Computed values

According to PBEsol, wurtzite AlN with Lu on 33.3% of the cation sites (stress-free, one quasi-random Al32Lu16N48 cell, single domain) (remark: not checked against measurements) has an e33 of 2.25 C m⁻², an e31 of -0.74 C m⁻², an e15 of -0.31 C m⁻² and an e31,f of -2.09 C m⁻². According to r2SCAN, polar orthorhombic ZrO₂ (space group 29) with cation-site Sm at 18.8% and compensating O vacancies on 4.69% of the O sublattice (no applied stress, random alloy modelled by one Zr₂₆Sm₆O₆₁ SQS, single-domain, axis convention: 1 the longest axis, 3 parallel to P on the fluorite-referenced branch) (remark: not checked against measurements; the polar phase is strongly distorted) has an e33 of -0.05 C m⁻², an e31 of -0.50 C m⁻², an e32 of -0.68 C m⁻², an e15 of 0.14 C m⁻² and an e24 of 0.62 C m⁻². At the LDA level, wurtzite AlN with Ca on 16.7% of the cation sites and Hf on 16.7% of the cation sites ((0001) film at -1% biaxial strain, one quasi-random Al32Ca8Hf8N48 cell, single domain) (remark: not checked against measurements) shows an e33 of 1.74 C m⁻², an e31 of -0.81 C m⁻², an e15 of -0.43 C m⁻² and an e31,f of -1.75 C m⁻². According to r2SCAN+rVV10, V-doped polar orthorhombic (Pca2_1) HfO₂ with V on 12.5% of the cation sites and compensating vacancies on 3.12% of the cation sites (no applied stress, random alloy modelled by one Hf₂₇V₄O₆₄ SQS, single-domain, axis convention: 1 the longest axis, 3 parallel to P on the fluorite-referenced branch) (remark: not checked against measurements) has an e33 of -1.53 C m⁻², an e31 of -2.10 C m⁻², an e32 of -1.42 C m⁻², an e15 of -0.41 C m⁻² and an e24 of 0.71 C m⁻². At the r2SCAN level, polar orthorhombic (Pca21) ZrO2 with N on 3.12% of the anion sites and F on 3.12% of the anion sites (cell and ions relaxed to zero stress, Zr₃₂O₆₀N₂F₂ cell, single-domain state, 1 along the long axis, 3 along P measured from the fluorite phase) (remark: not checked against measurements) shows an e33 of -1.18 C m⁻², an e31 of -1.79 C m⁻², an e32 of -1.73 C m⁻², an e15 of -0.31 C m⁻² and an e24 of 0.66 C m⁻². At the r2SCAN level, polar orthorhombic (Pca21) HfO2 with La on 6.25% of the cation sites, Y on 6.25% of the cation sites and compensating vacancies on 3.12% of the O sites (stress-free, one quasi-random Hf28La2Y2O62 cell, single domain, axis 1 the long one and 3 along the polarization as counted from fluorite) (remark: not checked against measurements) shows an e33 of -0.86 C m⁻², an e31 of -0.57 C m⁻², an e32 of -1.02 C m⁻², an e15 of -0.03 C m⁻² and an e24 of 0.75 C m⁻². According to r2SCAN+rVV10, wurtzite AlN alloyed with Mg and Ti at 8.33% and 8.33% of the cation sites, respectively (zero stress, one Al₄₀Mg₄Ti₄N₄₈ special quasirandom structure (SQS), single-domain) (remark: not checked against measurements) has an e33 of 1.83 C m⁻², an e31 of -0.60 C m⁻², an e15 of -0.27 C m⁻² and an e31,f of -1.28 C m⁻². According to PBEsol, polar orthorhombic (Pca21) Hf0.5Zr0.5O2 with Ge on 6.25% of the cation sites ((001) film at -1% biaxial strain, one quasi-random Hf15Zr15Ge2O64 cell, single domain, axis 1 the long one and 3 along the polarization as counted from fluorite) (remark: not checked against measurements) has an e33 of -1.37 C m⁻², an e31 of -1.80 C m⁻², an e32 of -1.76 C m⁻², an e15 of -0.27 C m⁻² and an e24 of 0.85 C m⁻². At the LDA level, wurtzite AlN alloyed with Mg and Si at 4.17% and 4.17% of the cation sites, respectively (zero stress, one Al₄₄Mg₂Si₂N₄₈ special quasirandom structure (SQS), single-domain) (remark: not checked against measurements) shows an e33 of 1.63 C m⁻², an e31 of -0.66 C m⁻², an e15 of -0.36 C m⁻² and an e31,f of -1.16 C m⁻². At the r2SCAN level, Hf-substituted wurtzite GaN (cation-site fraction 6.25%) with compensating cation vacancies (cation-site fraction 2.08%) (zero stress, one Ga₄₄Hf₃N₄₈ special quasirandom structure (SQS), single-domain) (remark: not checked against measurements) shows an e33 of 0.85 C m⁻², an e31 of -0.37 C m⁻², an e15 of -0.27 C m⁻² and an e31,f of -0.60 C m⁻². At the LDA level, polar orthorhombic (Pca21) HfO2 with Si on 6.25% of the cation sites and uncompensated vacancies on 3.12% of the O sites (stress-free, one quasi-random Hf30Si2O62 cell, single domain, axis 1 the long one and 3 along the polarization as counted from fluorite) (remark: not checked against measurements) shows an e33 of -1.70 C m⁻², an e31 of -0.93 C m⁻², an e32 of -1.00 C m⁻², an e15 of -0.08 C m⁻² and an e24 of 0.86 C m⁻². According to r2SCAN, wurtzite GaN alloyed with Zn at 2.08% of the metal sites and O at 2.08% of the non-metal sites (zero stress, one Ga₄₇ZnN₄₇O special quasirandom structure (SQS), single-domain) (remark: not checked against measurements) has an e33 of 0.74 C m⁻², an e31 of -0.41 C m⁻², an e15 of -0.28 C m⁻² and an e31,f of -0.58 C m⁻². According to r2SCAN, Y-doped wurtzite AlN with Y on 33.3% of cation sites ((0001) monodomain film, in-plane biaxial strain -1%, a single quasi-random Al₃₂Y₁₆N₄₈ configuration) (remark: not checked against measurements) has an e33 of 1.84 C m⁻², an e31 of -0.85 C m⁻², an e15 of -0.51 C m⁻² and an e31,f of -1.81 C m⁻². According to r2SCAN, cation-deficient wurtzite AlN with 2.08% of cation sites vacant to compensate O on 6.25% of anion sites ((0001) film at +2% biaxial strain, Al47N45O3 cell, single domain) (remark: not checked against measurements) has an e33 of 1.83 C m⁻², an e31 of -0.54 C m⁻², an e15 of -0.18 C m⁻² and an e31,f of -1.15 C m⁻². At the r2SCAN+rVV10 level, Sc-doped wurtzite AlN with Sc on 12.5% of cation sites (zero stress, one Al₄₂Sc₆N₄₈ special quasirandom structure (SQS), single-domain) shows an e33 of 1.84 C m⁻², an e31 of -0.66 C m⁻², an e15 of -0.30 C m⁻² and an e31,f of -1.39 C m⁻². According to r2SCAN+rVV10, polar orthorhombic Hf₀.₅Zr₀.₅O₂ (space group 29) with cation-site Mg at 3.12% and compensating O vacancies on 1.56% of the O sublattice (biaxially strained (-2%) (111) film, one Zr₁₆Hf₁₅MgO₆₃ special quasi-random supercell, monodomain state, direction 1 the long axis and direction 3 the polar axis, with P measured from fluorite) (remark: not checked against measurements) has an e33 of -1.80 C m⁻², an e31 of -1.08 C m⁻², an e32 of -1.68 C m⁻², an e15 of -0.16 C m⁻² and an e24 of 0.71 C m⁻².